First-principles data

β-Si₃N₄(0001) with a mixed termination of 6.0 OH nm⁻² and 6.0 NH nm⁻², etch step (*N)2(*NH)Si(OH) + HF(g) + NH3(g) → (*N)2SiF(OH)···*NH2 + NH3(g) (HF adding across the Si-N back bond (to *NH), with NH3 as the proton's relay), 1.50 nm² slab model / transition-state theory on rev-vdW-DF2//r2SCAN+rVV10 (remark: r2SCAN+rVV10 missed its lab check on barriers; a higher saddle may lie on the way; a lower path may exist; a proton is already shared or passed in the adsorbed state; the products lie above the transition state; the saddle covers only a later part of the step; the surface is metastable, as it has a lower form) / base-10 logarithm of the first-order rate constant in s⁻¹ for reaction of the adsorbed reactant at 25 °C -13.7 / base-10 logarithm of the first-order rate constant in s⁻¹ for reaction of the adsorbed reactant at 250 °C -2.2 / base-10 logarithm of the first-order rate constant in s⁻¹ for reaction of the adsorbed reactant at 600 °C 3.9
amorphous indium gallium oxide with an atomic In:Ga ratio of 1:5, Ga atom (neighbours O at 1.80, 1.84, 1.84 and 1.85 Å; nearest metal Ga at 2.90 Å; 2.68 Å from the defect) at an O vacancy (charge +2; the missing O was bonded to 3 Ga; nearest metals Ga at 2.1 Å, Ga at 2.3 Å, Ga at 2.7 Å, Ga at 2.7 Å and Ga at 3.8 Å) / LAK ΔSCF on r2SCAN geometries (remark: not checked against measurements; a learned potential made the glass; without the cell's charged background, about 0.2 eV higher per unit of positive charge) / Ga 2p XPS binding energy shift vs. the mean over Ga atoms in the defect-free film 0.36 eV
bare m-ZrO₂(1̄11) surface, O atom (in C9H21O3Ti; bonded to C and Ti, and to Zr of the surface; one of 2 alike) of reacted Ti(OiPr)4 (split into C9H21O3Ti (on O and Zr) and C3H7O (on Zr)), 0.56 nm⁻² coverage / r2SCAN ΔSCF on r2SCAN+rVV10 geometries (remark: its lab check passed, but had no case like this; other products may be lower) / binding energy Eb of the oxygen 1s level with respect to the vacuum level of the surface without adsorbates (calibrated to one measured line) 536.69 eV / O 1s core-level shift with respect to the substrate line 1.54 eV / O 1s initial-state shift vs. the substrate line 0.99 eV / final-state relaxation term in BE(O 1s) − BE(substrate O 1s) 0.55 eV
GaN(0001), with three Cl for every four top Ga atoms, reaction Ga(OH)* + Cl* + H2O(g) → Ga(OH)2* + HCl(g) at a top Ga atom (originally bonded to 3 N and 2 Cl), 1.05 nm² cell / ωB97M-V//r2SCAN+rVV10 (remark: not checked against measurements; the polar slab has an unscreened field) / energy change on ligand uptake 0.28 eV
adsorbed AlI₃ → adsorbed AlI₂ + adsorbed I on θ-CuAl₂(101) with Al/Cu termination / harmonic transition-state theory on optB88-vdW//rev-vdW-DF2 (remark: the same calculation in rev-vdW-DF2 missed its lab check on barriers) / log10 of the forward rate constant in s⁻¹ at 200 °C 12.3 / log10 of the forward rate constant in s⁻¹ at 300 °C 12.3 / log10 of the forward rate constant in s⁻¹ at 400 °C 12.3 / log10 of the reverse reaction rate per site in s⁻¹ at unit coverages and 300 °C 11.7 / common logarithm of the reaction probability per molecule striking the surface from the gas at 300 °C 0.0
amorphous gallium zinc oxide with an atomic Ga:Zn ratio of 1:5, O atom (bonded to 1 Ga and 2 Zn at 1.85 to 2.05 Å), quenched, defect-free, sample ID 4 / r²SCAN (remark: such values missed their lab check; a learned potential made the glass) / ¹⁷O quadrupole coupling constant (C_Q) 4.12 MHz / asymmetry ηQ of the quadrupole coupling tensor 0.56
the reaction CH3OH* → CH3* + OH* on Ru(10-15) precovered with 2.2 tmm per nm², 1.35 nm² cell, tmm: trimethylenemethane / rev-vdW-DF2 (remark: the layer has a lower arrangement that the search missed; counts from the reactant's rearranged layer; the search may have missed a lower arrangement of the layer) / d(C–O) at the transition state for the bond being cleaved 1.84 Å / transition-state imaginary-mode wavenumber with immobile slab atoms, sign dropped 608 cm^-1 / net QTAIM charge on the adsorbate in the transition state -0.26 e / ΔZPE‡ (forward) -0.12 eV
Al substituted at the W position in non-crystalline W₃₉Si₂₃N₃₈, site average / r²SCAN (remark: not checked against measurements; a learned potential made the glass; some hops don't start from their lowest state; sites were chosen for an easy hop of the host's atom) / binding energy to a neighboring W vacancy (positive = attractive) 0.16 eV / relative activation energy for vacancy hopping vs W (barrier difference less binding) -1.20 eV
amorphous indium zinc oxide with an atomic In:Zn ratio of 5:1, O atom (bonded to 4 In at 2.11 to 2.44 Å), quenched, defect-free, sample ID 4 / r²SCAN (remark: such values missed their lab check; a learned potential made the glass) / ¹⁷O quadrupole coupling constant (C_Q) 2.09 MHz / asymmetry ηQ of the quadrupole coupling tensor 0.36
non-crystalline Zr₂Al₂O₇, reaction Zr-O + NH3 → Zr-NH2 + H-O of one molecule with one Zr-O bond, one typical reaction site, bond length 2.17 Å, first shell of the attacked Zr: 8 O, of the leaving O: 1 Al and 2 Zr at 97° and 112° to the bond / r2SCAN+rVV10 (remark: barely checked against measurements; a learned potential made the glass; other bonds change too; probably about 0.2 eV too low, to judge by coupled cluster on molecules; the search is unsure in glasses with a metal; the attacked bond doesn't fully break) / energy of the transition state with respect to the separated reactants (free molecule and glass) 3.68 eV
the reaction RhCp(CO)2* + H* → Rh(CO)2* + CpH* on Rh(100) / rev-vdW-DF2 (remark: this method missed its lab check; an adsorbate's ring lies on the surface, and has nearly left its metal; the saddle is only one stage's, and another may be higher; DFT didn't follow the whole path) / transition-state energy relative to the separately adsorbed reactants 1.05 eV
In-Ga-Zn oxide (amorphous, 3:2:1 metal atomic ratio), O atom (bonded to 2 In, 1 Ga and 1 Zn; 3.54 Å from the defect) at an O vacancy (charge 0; the missing O was bonded to 2 In, 1 Ga and 1 Zn; nearest metals In at 1.7 Å, Ga at 1.8 Å, Zn at 2.2 Å, In at 2.4 Å and In at 3.4 Å) / r²SCAN (remark: not checked against measurements; a learned potential made the glass; with the core hole its sign may differ) / initial-state ΔBE(O 1s) vs. the O mean in the defect-free film -0.03 eV / change in the atom's initial-state O 1s binding energy on introducing the defect 0.05 eV
RuCp2 adsorbed on fluorinated rutile GeO2(110), with 5.6 terminal F and 5.6 bridging F per nm², intact molecule, surface coverage 0.93 nm^-2 / r2SCAN+rVV10 (remark: the gap nearly closes, so it's sensitive to the cell and method) / adsorption energy contribution from nonlocal vdW correlation -0.45 eV
reaction Pt(CH3)2(Cp)* → Pt(CH3)2* + (Cp)* on Pt(111) / rev-vdW-DF2 (remark: this method missed its lab check; an adsorbate's ring lies on the surface, and has nearly left its metal) / transition-state energy relative to the adsorbed reactant 0.41 eV
amorphous indium zinc oxide with an atomic In:Zn ratio of 1:1, O atom (neighbours Zn at 1.99 Å (which has 4 O), Zn at 2.01 Å (3 O), In at 2.10 Å (4 O), Zn at 2.32 Å (4 O); 2.94 Å from the defect) at interstitial H (charge -1; as H on metal; nearest metals Zn at 1.6 Å, In at 2.0 Å, In at 2.7 Å, Zn at 2.7 Å and Zn at 2.8 Å) / HSE06 ΔSCF on r2SCAN geometries (remark: not checked against measurements; a learned potential made the glass; usually not the lowest form at this charge; includes a lasting rearrangement of the glass; without the cell's charged background, about 0.2 eV higher per unit of positive charge) / O 1s XPS binding energy shift vs. the mean over O atoms in the defect-free film 0.16 eV
H₂/Si-terminated NiSi₂(111) with an Ni precoverage of 13.0 nm⁻², lateral cell area: 1.15 nm² / r2SCAN+rVV10//rev-vdW-DF2 (remark: the same calculation in rev-vdW-DF2 missed its lab check on clean surfaces) / E_ads (negative if bound) -0.70 eV
RhAl [Pm3̄m, No. 221], vacancy-mediated silver diffusion, substitutional on the Al site, paired with V_Al / r²SCAN / Bader charge on Ag in the most stable configuration -0.11 e / magnetic moment of Ag in the lowest-energy state 0 Bohr magnetons / defect relaxation volume in the ground state -1.6 Å^3 / closest Ag-Rh contact in the lowest-energy structure 2.66 Å / closest Ag-Al contact in the lowest-energy structure 2.93 Å
pristine TiC(100), ordered monolayer of the carboxylic acid C9H18O2 (R-COOH → RCOO* + ½ H2, R = octyl), coverage 3.57 molecules nm⁻², 1 per surface cell / rev-vdW-DF2 (remark: this kind of calculation missed its lab check) / z_max(molecules) − z_max(uncoated surface), excluding H atoms 9.3 Å
non-crystalline Si₂N₂O, reaction Si-O + H2S → Si-SH + H-O of one molecule with one Si-O bond, attack on Si bonded to 1 O and 3 N, cleaving one typical 1.64 Å bond to O that bridges 2 Si at 114° / r2SCAN on r2SCAN+rVV10 geometries (remark: barely checked against measurements; a learned potential made the glass; other bonds change too; probably about 0.2 eV too low, to judge by coupled cluster on molecules; the highest of 2 saddles; includes the molecule's move from another atom, where it may react more easily; the attacked bond doesn't fully break) / activation energy relative to the molecule's lowest-energy state next to the bond 2.07 eV
Ru₂Al₃ [I4/mmm, No. 139], beryllium on the aluminum site (BeAl), lowest-energy inequivalent site / r²SCAN / partial charge on beryllium from Bader analysis 1.45 e / local magnetic moment on Be 0 Bohr magnetons / relaxation volume -5.0 Å^3 / d_min(Be-Ru) 2.39 Å / d_min(Be-Al) 2.59 Å
CoAl [Pm3̄m, No. 221], under uniaxial tension along [110], all other stress components relaxed / PBEsol / true stress σ at a tensile strain of 1% 3.12 GPa / true stress σ at a tensile strain of 2.5% 7.69 GPa / true stress σ at a tensile strain of 5% 14.6 GPa / true stress σ at a tensile strain of 7.5% 20.6 GPa / true stress σ at a tensile strain of 10% 25.5 GPa
the gas-phase abstraction Cu(iPr-amd) + NH2 → Cu(CH3CH(CH2)NC(CH3)NCH(CH3)CH3) + NH3, iPr-amd: N,N'-diisopropylacetamidinate / transition-state theory with Eckart tunneling on ωB97M-V//ωB97X-D3(BJ) (remark: not checked against measurements; overstated, as the saddle lies below the reactants; the pair may be trapped as a complex) / log10 of the high-pressure-limit rate constant (cm³ molecule⁻¹ s⁻¹) at 100 °C -9.3 / log10 of the high-pressure-limit rate constant (cm³ molecule⁻¹ s⁻¹) at 200 °C -9.5 / log10 of the high-pressure-limit rate constant (cm³ molecule⁻¹ s⁻¹) at 300 °C -10.0 / log10 of the high-pressure-limit rate constant (cm³ molecule⁻¹ s⁻¹) at 400 °C -10.4
H-terminated Si(110) (one H per surface Si atom), etch step (*Si)(*SiH)2SiH + H2O(g) + NH3(g) → (*Si)(*SiH)2Si(OH) + H2(g) + NH3(g) (H2O replacing H, with NH3 as the proton's relay), 1.25 nm² slab model / r2SCAN+rVV10 (remark: not checked against measurements) / total binding energy of the two coadsorbed reactants relative to the free molecules and surface (negative if bound) -0.60 eV / ΔE (separated reactants → separated products) -0.62 eV / reaction energy from separated reactants to adsorbed products -0.70 eV / total desorption energy of the two gaseous products 0.08 eV
In-Ga-Zn oxide (amorphous, 5:1:3 metal atomic ratio), Ga atom (bonded to 4 O; to 5 O without the defect; 3.56 Å from the defect) at an O vacancy holding one H (charge -1; as H on metal; the missing O was bonded to 2 In and 2 Zn; nearest metals In at 1.7 Å, In at 2.0 Å, Zn at 2.3 Å, Zn at 2.9 Å and Ga at 3.6 Å) / r²SCAN (remark: not checked against measurements; a learned potential made the glass; it may ionize in a larger cell; metals trap two of the electrons, and in HSE06 such forms are almost never as stable as charge +1; without the cell's charged background, about 0.2 eV higher per unit of positive charge; with the core hole its sign may differ) / initial-state ΔBE(Ga 1s) vs. the Ga mean in the defect-free film -0.18 eV / change in the atom's initial-state Ga 1s binding energy on introducing the defect 0.09 eV
GaAs, vacancy–nitrogen complex (VAs–NAs), spin-polarized, total moment 1 μB at charge state 0 and 0 μB at charge state -1, not the lowest-energy structure but a metastable one at charge state 0 / HSE06 (remark: one charge is never the lowest (negative U); such energies were too low in their lab check) / vertical emission energy for radiative capture of an electron by the defect in charge state 0 0.09 eV / vertical excitation energy from the VBM to the defect level, initial charge state 0 1.26 eV
antipolar orthorhombic Pbca Hf₀.₅Zr₀.₅O₂ with a holmium cation fraction of 6.25% and a compensating oxygen-vacancy concentration of 1.56% of O sites, fully relaxed, single Hf₁₅Zr₁₅Ho₂O₆₃ SQS / HSE06 on r2SCAN+rVV10 geometries (remark: not checked against measurements; 4f levels left out) / calculated Eg (counting any defect levels) 5.02 eV
gas-phase reaction Ti(CH₃CH(CH₃)O)4 + N₂H₄ → Ti(CH₃CH(CH₃)O)3(NH₂NH) + CH₃CH(CH₃)OH / PBE0-D3(BJ)//ωB97X-D3(BJ) (remark: the same calculation in ωB97M-V missed its lab check on activation energies; the saddle lies below the separated products) / enthalpy barrier at 298 K with respect to the free reactants on the singlet potential energy surface 28.2 kJ/mol
gas-phase abstraction reaction of Al(C₂H₅)₃ with CF₃ to give Al(CH₃CH)(C₂H₅)₂ and CHF₃ / transition-state theory with Eckart tunneling on r2SCAN-D4//ωB97X-D3(BJ) / log10 of the high-pressure-limit rate constant (cm³ molecule⁻¹ s⁻¹) at 100 °C -14.5 / log10 of the high-pressure-limit rate constant (cm³ molecule⁻¹ s⁻¹) at 200 °C -14.4 / log10 of the high-pressure-limit rate constant (cm³ molecule⁻¹ s⁻¹) at 300 °C -14.4 / log10 of the high-pressure-limit rate constant (cm³ molecule⁻¹ s⁻¹) at 400 °C -14.3
Si₃H₈ on Co/Si-terminated CoSi(100) in the presence of preadsorbed CO (3.4 × 10¹⁴ cm⁻²), lateral cell area: 1.17 nm² / optB88-vdW//rev-vdW-DF2 (remark: the same calculation in rev-vdW-DF2 missed its lab check on clean surfaces; it may split as it lands; an adsorbate has partly split; an adsorbed state may be short-lived) / ΔE_ads relative to the clean surface (positive = weaker adsorption) 0.90 eV
ligand exchange [Zr(OH)₄(H₂O)₂] + C₆H₉NO₆ → [Zr(C₆H₆NO₆)(OH)(H₂O)₃] + 2 H₂O in water, ligand, in any protonation state: nitrilotriacetate / r2SCAN-D4/SMD//B3LYP-D4 with 12 explicit outer waters (remark: not checked against measurements, and ωB97M-V/SMD's mean absolute error on binding constants is 2.5 log units; a structure keeps a stray imaginary mode) / log K at 25 °C 18.4
RhSi [Pnma], added Ga atom, having taken the site of one Si, which it pushed off / r²SCAN / partial charge on gallium from Bader analysis 0.51 e / local magnetic moment on Ga 0 Bohr magnetons / relaxation volume 16.9 Å^3 / d_min(Ga-Si) 2.35 Å / d_min(Ga-Rh) 2.40 Å
AlAs, vanadium on the aluminum site, net magnetization 2 μB (q = 0), 3 μB (q = -1) / HSE06 (remark: such values missed their lab check) / PL FWHM (0 K, electron capture, initial charge 0) 0.15 eV / emission FWHM at 0 K for hole capture in charge state -1 0.16 eV